Calculated properties

Q: What does DFT-r2SCAN give for a free-standing 0.74 nm diameter [0001] nanowire of hexagonal Re (rhenium) (P6₃/mmc) (temperature 300 K, axial current flow, 13 atoms in the 1D unit cell) (remark: not checked against measurements; magnetic here, unlike the bulk, perhaps spuriously)?
A: The conductance in the ballistic limit is 4.73 G₀, the area-normalized ballistic conductance is 0.856 ×10¹⁵ S/m², the ballistic G/A as a fraction of the bulk value is 0.566, the conductivity normalised by its bulk value at the same constant τ is 0.335 and the relative contribution of the majority spin channel to the total ballistic conductance is 81 %.

Q: What does r2SCAN+rVV10//rev-vdW-DF2 give for the reaction CH₃N(C)CH₂C(CH₃)O* + O* → CH₃N(C)CH₂C(CH₂)O* + OH* on the Ni(111) surface (remark: not checked against measurements)?
A: The ΔE_rxn (species adsorbed separately) is -0.44 eV.

Task: estimate the r2SCAN on HSE06 geometries result for scandium incorporated on the hafnium sublattice next to fluorine incorporated on the oxygen sublattice in ferroelectric orthorhombic hafnium oxide (charge -1, spin 1/2, on the O site with 3 Hf at a mean 2.10 Å, about C1 symmetry, nucleus: Hf with 7 O at 2.06 to 2.25 Å, 3.44 Å from the atom with the most spin) (remark: hardly checked against measurements for such a metal; this charge is never the stable one; the electron may be partly the host's own; the orbital term is left out, and may be large; the isotropic part lacks core polarization).
Answer: Hf-177 isotropic HFCC -14.0 MHz and dipolar ¹⁷⁷Hf hyperfine coupling constant T (A∥ = a_iso + 2T) 1.58 MHz

Task: estimate the r2SCAN+rVV10//rev-vdW-DF2 result for Ir(CH₂CHCHCH)* → Ir* + CH₂CHCHCH* on the Ir(100) surface (remark: the same calculation in rev-vdW-DF2 missed its lab check).
Answer: E_a from the adsorbed reactant 0.74 eV

Task: estimate the HSE06-D3//r2SCAN+rVV10 result for Ta(NMe2)5 adsorbed on hydroxylated wurtzite ZnO(0001), with 5.6 bridging OH per nm² (molecularly adsorbed at 0.92 per nm²) (remark: not checked against measurements; the slab has an unscreened polarization field; a bond of the surface opens).
Answer: ΔE_ads (negative means binding) -2.29 eV

Task: estimate the RPBE result for an Al2=O• dangling bond near the a-Al₂O₃/1L MoS₂ interface (1.6 Å into the amorphous Al2O3 from interface 1, total charge 0, reaction: O-H + H′2 → O-H′ + HH′) (remark: one path at one site in one model; an end point may not be fully relaxed; more than one step, with one saddle converged; not checked against measurements).
Answer: barrier height for the reverse reaction 1.48 eV

Q: What does r2SCAN+rVV10 give for a short-circuited metal-ferroelectric-metal capacitor with (001)-oriented Pca21 HfO₂ and IrAl(110) electrodes (8 cation planes thick, CsCl-type IrAl strained to fit the film, abrupt single-domain model, polarization counted from cubic fluorite, polarized from bottom to top, with one O moved from the film's outermost layer into the electrode at the bottom interface, one per 79 Å², neutral cell) (remark: not checked against measurements)?
A: The shortest vacancy–O distance after geometry optimization is 2.34 Å, the shortest vacancy–Ir distance after geometry optimization is 2.32 Å, the shortest vacancy–Hf distance after geometry optimization is 2.21 Å, the shortest vacancy–Al distance after geometry optimization is 1.47 Å, the equilibrium distance from the moved O to the nearest Ir is 2.06 Å and the equilibrium distance from the moved O to the nearest Al is 1.84 Å.

Task: estimate the r2SCAN+rVV10 result for cubic TaN(100), bare before modification, with each of 10.4 N per nm² replaced by 2 O (0.77 nm² supercell) (remark: a rebuilt layer, which a real surface needn't reach; from a provisional projection; r2SCAN+rVV10's magnetism here may be an artefact; the slab may be too thin; the starting surface has a lower form).
Answer: O-Ta ICOHP (avg.), added O attached to 2 Ta -6.99 eV and mean BO(O–Ta) by ICOBI, added O bonded to 2 Ta 0.91

Q: What does r2SCAN on HSE06 geometries give for Al on Si's site next to Al on Si's site in 3C-SiC (F-43m) (3C polytype, charge -1, spin 1/2, about C2v symmetry, nucleus: C with 2 Si at 1.83 Å and 2 Al at 2.01 Å, with the most spin)?
A: The net spin within the atom's Voronoi cell is 0.336 electrons.

Q: What does DFT-HSE06 give for O_i near the amorphous-Al₂O₃/β-Ga₂O₃(-201) heterointerface (in amorphous Al₂O₃, 3.1 Å away from interface 1, relaxed coordination 2 × Al + 1 × O in charge state +2 and 3 × Al in charge state -2) (remark: one site in one model; a metastable level; its depth differs with its charge; this method missed its lab check; includes rebonding)?
A: The total mass-weighted displacement, 0/-1 is 11.7 amu^½ Å.

Q: What does HSE06-D3(BJ)//r2SCAN+rVV10 give for the reaction Co* + 2 Hacnac(g) → Co vacancy holding 2 H + Co(acnac)2(g) (acnac = 4-iminopent-2-en-2-olate) at a top Co atom (originally bonded to 5 O) on pristine CoO(100) surface (1.42 nm² supercell) (remark: r2SCAN+rVV10 missed its lab check on which materials etch; a structure isn't fully relaxed; another spin state is close in energy; its electronic state is in doubt)?
A: The energy of the overall reaction per atom removed is 0.09 eV.

Task: estimate the DFT-r2SCAN result for an In atom (bonded to 5 O; to 4 O without the defect; 2.67 Å from the defect) at interstitial H (charge -1; as a hydroxyl; nearest metals Ga at 2.5 Å, In at 2.7 Å, In at 2.8 Å, In at 3.2 Å and Ga at 3.2 Å) in amorphous mixed oxide of indium, gallium and zinc in the atomic proportions 1:4:1 (remark: not checked against measurements; a learned potential made the glass; metals trap two of the electrons, and in HSE06 such forms are almost never as stable as charge +1; without the cell's charged background, about 0.2 eV higher per unit of positive charge; with the core hole its sign may differ).
Answer: initial-state In 1s binding energy relative to the average for indium in the defect-free film 0.46 eV and initial-state ΔBE(In 1s) vs. the same atom without the defect -0.21 eV

Task: estimate the RPBE//rev-vdW-DF2 result for the reaction AlH(CH3)2* → AlH(CH3)* + CH3* on Al-terminated Al3Ta(110) precovered with 7.2 Br per nm² (1.4 nm² cell) (remark: the surface itself rearranges; the layer rearranges into a lower form than its reference; the layer has a lower arrangement that the search missed; counts from the reactant's rearranged layer; the top may be too high, as its layer is in a higher form than the reactant's; may include a further rebuilding of the surface).
Answer: E_a from the adsorbed reactant 1.04 eV

Q: What does harmonic transition-state theory on rev-vdW-DF2 give for the reaction SiN(CH3)2* + H* → HN(CH3)2* + Si* on Si-terminated ZrSi2(021) (axes c < a < b) (remark: this method missed its lab check on barriers; the saddle is only one stage's, and another may be higher; DFT didn't follow the whole path)?
A: The log10 k_fwd (s⁻¹ per site, unit coverages) at 200 °C is -6.1, the log10 k_fwd (s⁻¹ per site, unit coverages) at 300 °C is -2.9, the log10 k_fwd (s⁻¹ per site, unit coverages) at 400 °C is -0.7 and the log10 k_b (s⁻¹ per site, unit coverages) at 300 °C is 3.7.

Task: estimate the r2SCAN+rVV10 result for orthorhombic P (phosphorus) (Cmce) (black-phosphorus type, lattice parameters a < c < b, tensile strain along [100] with other stresses relaxed).
Answer: spacing of the P-P neighbours stretched most by the load at 12.5% strain in tension 2.329 Å, spacing of the P-P neighbours stretched most by the load at 15% strain in tension 2.351 Å, spacing of the P-P neighbours stretched most by the load at 17.5% strain in tension 2.374 Å and spacing of the P-P neighbours stretched most by the load at 20% strain in tension 2.398 Å

Q: What does DFT-r2SCAN give for hafnium incorporated on the aluminum sublattice next to hafnium incorporated on the aluminum sublattice in alpha-alumina (R-3c) (most stable geometry for each charge state) (remark: not checked against measurements)?
A: The relaxation volume in charge state +1 with the Fermi level at the valence band maximum is 21.1 Å^3 and the relaxation volume at charge +1, Fermi level at the bottom of the conduction band is 29.1 Å^3.